Calculated properties

When an extra Ga atom in amorphous Ga2O3 (charge +3, Fermi level at mid-gap, mean over cells' lowest sites) is calculated with r²SCAN (remark: not checked against measurements; a learned potential made the glass), the heat of solution relative to bulk Ga is -2.84 eV and the insertion energy relative to an isolated Ga atom is -5.68 eV. We ran r²SCAN on S diffusion along the Σ13 (431)[-111] symmetric tilt grain boundary in fcc Cu (remark: this method missed its lab check) and found that its energy barrier for migration along [-111] of the pair formed by S on a Cu site and a Cu vacancy is 1.17 eV and its energy barrier for migration along [2-57] of the pair formed by S on a Cu site and a Cu vacancy is 1.17 eV. We ran RPBE + harmonic transition-state theory on rescaled rev-vdW-DF2 geometries and vibrations on outward diffusion of N at the Ti(0001) surface (1.9 N atoms/nm², from its most stable site 2.15 to 4.3 Å deep to that up to 2.15 Å deep) (remark: the same calculation in rev-vdW-DF2 missed its lab check; magnetic, but relaxed without spin) and found that its rate constant at 200 °C expressed as log₁₀(k/s⁻¹) is -10.7, its rate constant at 300 °C expressed as log₁₀(k/s⁻¹) is -6.5 and its rate constant at 400 °C expressed as log₁₀(k/s⁻¹) is -3.6. When Si2Cl6 adsorbed on the CH2CHCH2-precovered Si-terminated NiSi2(111) surface (5.2 CH2CHCH2/nm²) (1.15 nm² of surface per periodic cell) is calculated with r2SCAN+rVV10//rev-vdW-DF2 (remark: the same calculation in rev-vdW-DF2 missed its lab check on clean surfaces; the surface itself rearranges; the layer has a lower arrangement that the search missed; the search may have missed a lower arrangement of the layer), the binding energy to the surface (negative if bound) is -0.65 eV and the change in adsorption energy relative to the clean surface (positive = weaker binding) is -0.14 eV. When a surface O atom (bonded to H and Si; donating an H bond to N; 0.8 Å below the adsorbate-free surface's top heavy atom) beside reacted aniline (split into C7H9N (with CH3 from the slab, with no bond to the surface) and H (on O)) on α-cristobalite SiO2(101) slab carrying 4.9 OCH3 per nm² of surface (at a coverage of 0.61/nm²) is calculated with HSE06 ΔSCF on r2SCAN+rVV10 geometries (remark: its lab check passed, but had no case like this; other products may be lower), the EB(O 1s) (adsorbate-free surface E_vac = 0, calibrated to one experimental line) is 536.27 eV and the O 1s chemical shift referenced to the substrate's own O 1s line is -0.53 eV. When the carbon-lanthanum pair (C_O–La_Zr) in ordered Hf0.5Zr0.5O2 [Pc] (polar orthorhombic phase, Hf and Zr in alternate (001) planes, charge -1, at a 4-fold site of O, C1 symmetry, local vibrational mode: the only one, an asymmetric Hf-C-Zr stretch) is calculated with PBEsol at r2SCAN's lattice (remark: its lab check passed, but had no case like this), the harm. freq. is 843 cm^-1. We ran rev-vdW-DF2 on the decomposition of surface-bound CHCHCCHO to surface-bound CHCHCCH and oxygen adatom on Ir(100) (remark: not checked against measurements) and found that its reaction energy at infinite separation of the adsorbed species is 0.00 eV. We ran rev-vdW-DF2 on the reaction H2* → 2 H* on Si-terminated Mo3Si(110) precovered with 17.7 H per nm² (1.35 nm² of surface per periodic cell) (remark: the layer rearranges into a higher form than its reference, and a lower one may exist; the search may have missed a lower arrangement of the layer) and found that its length of the breaking H-H bond at the TS is 1.70 angstrom, its ν‡ (magnitude of the imaginary frequency, fixed slab) is 365 cm^-1, its transition-state net Bader charge of the adsorbate is -0.56 e and its ZPVE correction to the forward barrier height is -0.09 eV. We ran DD-RSH-CAM on an iron interstitial defect in silicon carbodiimide nitride (Si2CN4) [Aea2] (remark: a lower state may be missing; less sure for a partly filled d or f shell; a charge may not be stable; the carriers may be the host's own; this method missed its lab check) and found that its E(+3/+2) - E_VBM is 0.01 eV, its E_CBM - E(+3/+2) is 7.45 eV, its E(−3/−4) - E_VBM is 7.17 eV and its E_CBM - E(−3/−4) is 0.29 eV. We ran LAK on r2SCAN geometries on a Ga atom (bonded to 4 O; 3.65 Å from the defect) at an O vacancy (charge 0; the missing O was bonded to 2 In and 2 Zn; nearest metals Zn at 1.4 Å, In at 1.8 Å, Zn at 2.3 Å, In at 3.1 Å and Zn at 3.2 Å) in amorphous indium gallium zinc oxide with an atomic ratio of In:Ga:Zn = 1:3:2 (remark: such values missed their lab check; a learned potential made the glass) and found that its C_Q (e²qQ/h) of ⁷¹Ga is -11.4 MHz. We ran LAK on r2SCAN geometries on an O atom (bonded to 2 Ga and 1 Zn; 3.76 Å from the defect) at interstitial H (charge -1; as H on metal; nearest metals Ga at 1.7 Å, Ga at 1.8 Å, Zn at 2.7 Å, Zn at 3.0 Å and Ga at 3.1 Å) in amorphous Ga-Zn oxide (Ga:Zn = 2:1) (remark: such values missed their lab check; a learned potential made the glass; usually not the lowest form at this charge) and found that its ¹⁷O C_Q is 4.76 MHz. When a Si atom (bonded to 4 O, and to O of the surface) of intact adsorbed Si(OEt)4 on clean monoclinic HfO2(-111) surface (at a coverage of 0.76/nm²) is calculated with r2SCAN on r2SCAN+rVV10 geometries, the Bader charge on Si in the ground state is 3.21 e, the Bader charge of Si with the core hole (hole charge included) is 3.33 e and the Bader electron gain ΔN of the adsorbate in response to core ionization (overestimates the transferred charge) is 0.28. We ran binary-encounter-Bethe (BEB) theory on G0W0 levels//ωB97X-D3(BJ) on gaseous Ni(EtCp)H (name: (ethylcyclopentadienyl)hydridonickel) (remark: not checked against measurements) and found that its total electron impact ionisation cross-section at 70 eV is 20.6 Å², its total electron impact ionisation cross-section at 100 eV is 20.5 Å², its total electron impact ionisation cross-section at 200 eV is 17.1 Å², its total electron impact ionisation cross-section at 500 eV is 10.6 Å² and its total electron impact ionisation cross-section at 1000 eV is 6.57 Å². We ran r2SCAN with semicore states on an O atom (bonded to 3 In and 1 Zn at 1.96 to 2.45 Å) in amorphous indium gallium zinc oxide with an atomic ratio of In:Ga:Zn = 2:1:2 (quenched sample no. 7, free of defects) (remark: such values missed their lab check; a learned potential made the glass; the sign means little, as η is near 1) and found that its ¹⁷O C_Q is -1.85 MHz. We ran DLPNO-CCSD(T)/CBS//B3LYP-D4 plus ωB97M-V/SMD solvation on the wet-etch reaction in which HF in water breaks the Si-Si bond of silicon modeled as a Si(SiH3)(OH)2-SiH3 cluster (2 extra explicit H2O, [etchant] = 1 M, associative pathway) (remark: this method missed its lab check; the change with temperature is unreliable) and found that its log10 of the reaction rate per bond in 1/s from the Eyring equation at 80 °C with 1 M etchant is -2.3. When an O vacancy near the amorphous SiO2/β-Ga2O3(010) interface (0.8 Å into the β-Ga2O3 from interface 1, at a site bonded to 2 Ga + 1 Si) is calculated with HSE06 (remark: one site in one model; includes a wider rearrangement of the stack; this method missed its lab check), the ε(+2/0) above the β-Ga2O3 valence band maximum is 3.01 eV, the transition level below conduction band of β-Ga2O3 (+2/0) is 1.18 eV, the (+2/0) charge transition level above the VBM of amorphous SiO2 is 3.54 eV and the thermodynamic transition level (+2/0), energy below the conduction band minimum of amorphous SiO2 is 3.93 eV. We ran transition-state theory on r2SCAN+rVV10 on the etch step (*Ge)2(*GeH)Ge• + CH3F(g) → (*Ge)2(*GeH)GeF + CH3(g) (the dangling bond taking F from CH3F) on Ge(100)-(2×1), with one H on each dimer atom (1.28 nm² cell) (remark: this method missed its lab check on barriers; semilocal DFT tends to lower or remove radicals' barriers) and found that its common logarithm of the rate in s⁻¹ per empty site for crossing the barrier from the gas at 1 Torr and 25 °C is -9.3, its common logarithm of the rate in s⁻¹ per empty site for crossing the barrier from the gas at 1 Torr and 250 °C is -3.5, its common logarithm of the rate in s⁻¹ per empty site for crossing the barrier from the gas at 1 Torr and 600 °C is -0.1, its log10 of the rate constant in s⁻¹ for reaction from the adsorbed state at 25 °C is -3.4 and its log10 of the rate constant in s⁻¹ for reaction from the adsorbed state at 250 °C is 3.6. When an O atom (bonded to 3 Ga at 1.86 to 1.89 Å) in indium gallium oxide (amorphous, 1 In per 2 Ga) (quenched sample no. 4, free of defects) is calculated with r2SCAN with semicore states (remark: such values missed their lab check; a learned potential made the glass), the ¹⁷O C_Q is 7.10 MHz. When the titanium-oxygen pair (Ti_Si–O_i) in 4H-silicon carbide (4H polytype, charge +1, spin 1/2, on the quasi-cubic site of Si, about Cs symmetry, nucleus: O with 1 C at 1.37 Å, 1 Si at 1.69 Å and 1 Ti at 1.93 Å, part of the defect, 1.37 Å from the atom with the most spin) is calculated with PBEsol on HSE06 geometries, the ¹⁷O isotropic hyperfine coupling constant is -0.24 MHz, the anisotropic part b of the ¹⁷O hyperfine interaction (A∥ = a_iso + 2b) is -9.53 MHz, the ¹⁷O CQ is 8.24 MHz and the spin density integrated over the atom's Voronoi cell is 0.059 electrons. We ran collision-limit rate theory on PW6B95-D3(BJ)//ωB97X-D3(BJ) on the gas-phase ligand exchange MoHCp(CO)3 + Al(CH3)3 → MoH(CH3)(CO)3 + Al(CH3)2Cp (remark: not checked against measurements; no saddle was found, and the real rate may be far lower) and found that its common logarithm of an upper bound on the second-order rate coefficient in cm³ molecule⁻¹ s⁻¹ at 100 °C in the infinite-pressure limit is -42.6, its common logarithm of an upper bound on the second-order rate coefficient in cm³ molecule⁻¹ s⁻¹ at 200 °C in the infinite-pressure limit is -35.2, its common logarithm of an upper bound on the second-order rate coefficient in cm³ molecule⁻¹ s⁻¹ at 300 °C in the infinite-pressure limit is -30.4 and its common logarithm of an upper bound on the second-order rate coefficient in cm³ molecule⁻¹ s⁻¹ at 400 °C in the infinite-pressure limit is -26.9. When disorder due to antisite defects in cobalt aluminide (CoAl) [Pm-3m] (long-range order 0.91, with 1 for full order and 0 for random, initialized ferromagnetically, frozen ions, averaged over crystal directions) is calculated with PBEsol + Kubo-Greenwood (remark: not checked against measurements; from only two cells; a cell was relaxed with other moments than it ended with), the spin-up residual resistivity (spin parallel to the initial moments) is 160 μΩ-cm and the ρ0↓ (↓ = spin antiparallel to the starting moments) is 410 μΩ-cm. When the aluminum self-interstitial in alpha-alumina [R-3c] (total magnetic moment 0 μB for q = +1 and 1 μB for q = 0, metastable configuration at q = +1) is calculated with r²SCAN (remark: this method missed its lab check), the E(+1/0) - E_VBM is 6.21 eV and the E_CBM - E(+1/0) is 0.94 eV. We ran r2SCAN+rVV10 on the etch step *YF + *O + HF(g) + HF(g) → *YF-F + *O-H + HF(g) (HF splitting its H-F bond over YF and O, with a second HF as the proton's relay) on fluorinated bixbyite Y2O3(111), with 3.1 bridging F per nm² (at a site with one Y that starts bonded to O at 2.21, O at 2.27, O at 2.30, O at 2.32, O at 2.34 and F at 2.40 Å, 1.94 nm² cell) and found that its zero-point correction ΔE_ZPE to the energy of reaction from isolated reactants to isolated products is 0.10 eV. We ran r2SCAN molecular dynamics on one impact of a neutral 15 eV Ar atom on unsupported monolayer graphene (incidence along the surface normal, impact parameters of 1.10 Å and 1.11 Å with respect to two first-layer C atoms, surface temperature 0 K, depth counted downward from the top host atom) (remark: one trajectory, not a mean) and found that its E_kin of the slab at 86.9 fs is 7.00 eV and its E_kin of the slab at 128.4 fs is 6.58 eV. When the reaction H2* → 2 H* on Mo(110) precovered with 2.3 acac per nm² (1.75 nm² cell, acac: acetylacetonate) is calculated with harmonic transition-state theory on RPBE//rev-vdW-DF2 (remark: the layer has a lower arrangement that the search missed), the base-10 logarithm of the forward reaction rate constant in s⁻¹ at 200 °C is 13.0, the base-10 logarithm of the forward reaction rate constant in s⁻¹ at 300 °C is 13.1, the base-10 logarithm of the forward reaction rate constant in s⁻¹ at 400 °C is 13.1, the common logarithm of the rate constant of the back reaction in s⁻¹ per site, at 300 °C and unit coverages is 7.1 and the log10 γ (reaction probability per gas-phase collision with the surface, no blocking by the layer, 300 °C) is -1.1. We ran HSE06+D3(BJ)//r2SCAN+rVV10 on a 6-atom Fe cluster on β-Si3N4(10-10) with 4.5 NH2 and 4.5 NH per nm² (unreacted with the surface) (remark: the same calculation in r2SCAN+rVV10 missed its lab check; the program warned about an electronic state; the flat form isn't level) and found that its heaped or upright form energy, taken relative to the flat-lying form is -2.31 eV. When an antimony-for-hafnium substitution in hafnon (hafnium silicate) (M_tot = 1 μ_B at q = -4, M_tot = 0 μ_B at q = -5) is calculated with HISS (remark: one charge is never the lowest (negative U); it has rearranged away from the named sites; an unsure charge correction; such values missed their lab check), the E_abs for electron photoemission to the conduction band from q = -5 (vertical) is 2.31 eV and the Eem^vert (h⁺ capture, initial q = -5) is 5.90 eV. When a technetium-for-zirconium substitution in monoclinic zirconia (charge -1, spin 1, about C1 symmetry, nucleus: Tc with 6 O at 2.00 to 2.22 Å, part of the defect and with the most spin) is calculated with DD-PBE0 on HSE06 geometries (remark: transition-metal guests' couplings missed their lab check; the orbital term is left out, and may be large), the isotropic ⁹⁹Tc hyperfine coupling a is -347 MHz and the ⁹⁹Tc dipolar hyperfine constant b (A∥ = a + 2b) is 76.0 MHz. We ran HSE06 ΔSCF on r2SCAN+rVV10 geometries on an N atom (in C8H18N2W; bonded to C and W) of the adsorbed product of the step O-H* + O-W(NtBu)2(NMe2)* → (O)2W(NtBu)2* + HNMe2 (earlier: W(NtBu)2(NMe2)2 binds at O-H and loses NMe2 as HNMe2) on amorphous InGaZnO4 with 6.9 OH per nm² (coverage 0.86 per nm²) (remark: not checked against measurements; one small patch, and a learned potential made the glass; the surface is metastable, as it has a lower form; the product may have lower forms) and found that its core-level N 1s binding-energy shift (relative to N bonded to C and W in gaseous W(NtBu)2(NMe2)2) is 0.01 eV. We ran rev-vdW-DF2 on an ordered monolayer of the phosphonic acid C4H11O3P (R-PO(OH)2 → RPO3* + H2, R = butyl) on bare Ta(110) surface (areal density 5.21 nm⁻², 2-molecule supercell) and found that its count of tail torsion angles in the gauche state is 0 per cell, its mean number of adsorbate–substrate bonds is 5 per molecule and its mean O_ads–Ta_surf bond length is 2.26 angstrom. When a palladium-for-carbon substitution in dimolybdenum carbide (Mo2C) [Pbcn] (Δμi ≤ 0 and vacancy E_f ≥ 0 as the only bounds on the rich limits, no limits from other compounds) is calculated with r²SCAN (remark: not checked against measurements), the Pd impurity formation energy in the Mo-rich limit, referenced to bulk Pd is 4.91 eV and the Pd impurity formation energy in the C-rich limit, referenced to bulk Pd is 5.42 eV. When the first transition state in the aqueous cleavage of the Zr-O bond of Zr(OH)3-OZr(OH)3 (a cluster model of ZrO2) by oxalic acid (3 further explicit waters, etchant at 1 mol/L, a path on which the metal first binds the new group; at this point: Zr-O forms) is calculated with ωB97M-V/SMD//B3LYP-D4, the Wiberg bond order between the central Zr and the leaving O is 0.54, the net atomic charge of the zirconium centre from intrinsic atomic orbitals is 1.82 e, the partial charge on the leaving oxygen from intrinsic atomic orbital analysis is -0.81 e and the bond order (Wiberg) of the nascent Zr–O bond is 0.04.